DFT results

With r2SCAN, we obtain for an O-vacancy defect near the HfO2(100) (orthorhombic)/SiO2 (amorphous) interface (5.0 Å into the amorphous SiO2 from interface 1, total charge 0, reaction: Si-Si + H2O → Si-OH + H-Si) (remark: one path at one site in one model; may include a change elsewhere in the stack; the start differs between HSE06 and r2SCAN; not checked against measurements) a forward barrier of 1.28 eV. Calculations on the gas-phase dissociation InH(NMe2)⁺ → InH + NMe2⁺ (rearranged) with ωB97M-V//ωB97X-D3(BJ) (remark: not checked against measurements) yield a dissociation energy at 0 K of 0.35 eV. Calculations on substitutional barium on the indium site in bixbyite indium(III) oxide [Ia-3, cubic] (In position of site symmetry S6, defect charge -1) with HSE06 yield a distance from Ba to O (the 3 nearest O) of 2.50 Å and a distance from Ba to O (the 4th to 6th nearest O) of 2.58 Å. Calculations on a Cl atom (in Cl5W; bonded to W; Cl-W 2.27 Å; one of 3 alike) of reacted WCl6 (split into Cl5W (on Hf and O) and Cl (on Hf)) on amorphous HfO2 surface with OH at an areal density of 6.7 nm⁻² (coverage = 0.84/nm2) with HSE06 ΔSCF on r2SCAN+rVV10 geometries (remark: not checked against measurements; one small patch, and a learned potential made the glass; other products may be lower; less sure, as electrons probably drifted into a level that the hole pulls down) yield a core-level Cl 2p3/2 binding-energy shift (relative to Cl bonded to W in gaseous WCl6) of -1.41 eV. Calculations on Fe on Si's site in RuSi [Pm-3m] (rich limits set by the pure elements or spontaneous vacancies, ignoring other compounds) with r2SCAN (remark: not checked against measurements) yield a solution energy (Ru-rich, Fe from bulk Fe) of 0.34 eV and a solution energy (Si-rich, Fe from bulk Fe) of 0.61 eV. With r2SCAN on HSE06 geometries, we obtain for substitutional fluorine on the oxygen site adjacent to substitutional strontium on the lanthanum site in hexagonal lanthana [P-3m1, trigonal] (charge +1, spin 1/2, on the O site with 6 La at a mean 2.73 Å, about C1 symmetry, nucleus: F with 5 La at 2.79 to 2.83 Å, 1 Sr at 2.82 Å and 6 O at 3.05 to 3.18 Å, part of the defect, 3.98 Å from the atom with the most spin) (remark: a lower, rearranged state exists) a net spin on the atom (in its Voronoi cell) of 0.000 electrons. Calculations on the reaction CH2* → CH* + H* (decomposition of an adsorbed fragment; the group's H moves to a surface Ge atom that is three or more bonds from its site) bridging neighbouring atoms of two dimers in one row (Ge and Ge) on otherwise clean Si(001)-2×1, with its top layer of Ge (2.36 nm² cell) with transition-state theory on r2SCAN+rVV10 (remark: this method missed its lab check on barriers; a state with two lone dangling bonds may have a lower, spin-polarized form; the surface rearranged as it relaxed) yield a log10 of the rate constant of crossing the barrier in s⁻¹ (400 °C) of -4.3, a log10 of the rate constant of crossing the barrier in s⁻¹ (600 °C) of -0.2, a log10 of the rate constant of crossing the barrier in s⁻¹ (800 °C) of 2.4 and a log10 of the rate constant of crossing the barrier in s⁻¹ (1000 °C) of 4.2. Calculations on a single Re adatom on Ti(0001) with r2SCAN+rVV10 (remark: this method missed its lab check on metal adatoms) yield an adsorption energy from the free atom (negative if bound) of -6.207 eV. Calculations on N_Si at the C core of the 30° Shockley partial dislocation in silicon carbide (SiC) [F-43m, cubic] (Burgers vector 1/6⟨112⟩, line along ⟨110⟩, glide plane (111), core structure: glide set, with its core atoms paired along the line, one defect per 12.3 Å of line) with r2SCAN (remark: this method missed its lab check in Si) yield a binding energy to the dislocation (positive if they attract, Fermi level at mid-gap, charge 0 at the core and +1 in the bulk) of 1.32 eV, a binding energy to the dislocation (positive if they attract, charge +1) of 0.78 eV and a binding energy to the dislocation (positive if they attract, charge 0) of 1.81 eV. Calculations on In/AlN(10-10) (single adatom, bare surface) with transition-state theory on r2SCAN+rVV10 (remark: this method missed its lab check on barriers) yield a rate per path of hopping in the easiest direction (25 °C) of 1.8e+10 s⁻¹ and a rate per path of hopping in the easiest direction (100 °C) of 4.5e+10 s⁻¹. With HSE06, we obtain for interstitial Ir in alpha-quartz SiO2 [P3221] (charge +2, spin 1/2, about C1 symmetry, nucleus: O with 2 Si at 1.63 to 1.66 Å and 1 Ir at 2.47 Å, 2.47 Å from the atom with the most spin) (remark: the sign means little, as η is near 1) a quadrupole coupling eQVzz/h of ¹⁷O of 4.71 MHz and a field-gradient asymmetry η of 0.99. With r2SCAN, we obtain for a Zn atom (bonded to 3 O and 1 H; to 4 O without the defect; 1.68 Å from the defect) at an O vacancy holding one H (charge +1; as H on metal; the missing O was bonded to 4 Zn; nearest metals Zn at 2.0 Å, Zn at 2.0 Å, Zn at 2.9 Å, Zn at 2.9 Å and Zn at 3.3 Å) in amorphous indium gallium zinc oxide with an atomic ratio of In:Ga:Zn = 1:3:6 (remark: not checked against measurements; a learned potential made the glass; without the cell's charged background, about 0.2 eV higher per unit of positive charge; with the core hole its sign may differ) an initial-state Zn 1s binding-energy shift (relative to its element's mean in the defect-free film) of 0.40 eV and an initial-state Zn 1s binding-energy shift (relative to the same atom without the defect) of 0.63 eV. With r2SCAN on HSE06 geometries, we obtain for indium on a lattice site adjacent to nitrogen on a lattice site in alpha-germanium (at the measured lattice, charge -1, spin 1/2, about C3v symmetry, nucleus: Ge with 4 Ge at 2.45 to 2.48 Å, 4.21 Å from the atom with the most spin, mean of 6 alike) (remark: the cell is far too small for this state; sensitive to the k-mesh) a net spin on the atom (in its Voronoi cell) of 0.017 electrons. Calculations on monoclinic HfO2, space group P21/c, anion-doped with nitrogen (3.12% of anion sites) and containing 1.56% compensating oxygen vacancies (epitaxially constrained to the polar phase's 0% biaxially strained (001) plane, in its own most stable orientation, Hf32O61N2 cell) with r2SCAN+rVV10 (remark: not checked against measurements) yield a mean static permittivity (at fixed strain) of 17.2, a static permittivity normal to the film (at fixed strain, with its long axis along the film's normal and its twofold axis in the film's plane) of 14.9, a mean optical permittivity of 4.67, a lowest principal static permittivity (at fixed strain) of 14.5, a middle principal static permittivity (at fixed strain) of 18.5 and a highest principal static permittivity (at fixed strain) of 18.6. Calculations on substitutional chlorine on the oxygen site adjacent to substitutional nitrogen on the oxygen site in cuprite (copper(I) oxide) (energetically preferred configuration in each charge state) with HSEsol (remark: not checked against measurements) yield a relaxation volume (charge 0) of 12.7 Å³, a slope of the formation energy with tensile biaxial strain in the (001) plane (charge 0, minimum over orientations) of -56 meV/%, a slope of the formation energy with tensile biaxial strain in the (001) plane (charge 0, maximum over orientations) of -11 meV/%, a slope of the formation energy with tensile strain under uniaxial stress along [110] (charge 0, minimum over orientations) of -24 meV/% and a slope of the formation energy with tensile strain under uniaxial stress along [110] (charge 0, maximum over orientations) of -2 meV/%. With r2SCAN+rVV10, we obtain for the reaction La-O + H2S → La-SH + H-O of one molecule with one La-O bond in La2Si2O7 in non-crystalline form (at one 2.64 Å bond picked for a low transition state and for a low product, with the attacked La bonded to 9 O, and the leaving O to 3 La at angles of 95° and 138° to the bond, with the molecule beside it, before it reacts) (remark: a learned potential made the glass; other bonds change too) a distance from the attacked La to the leaving O of 2.62 Å, a distance from the attacked La to the molecule's S of 3.58 Å, a distance from the molecule's S to the transferred H of 1.37 Å and a distance from the leaving O to the transferred H of 4.03 Å.